orthorhombic potassium niobium oxide, iridium substitutional on niobium ($\mathrm{Ir_{Nb}}$), on 1 of 6 sublattice sites / PBEsol / energy of substitution: 7.66 eV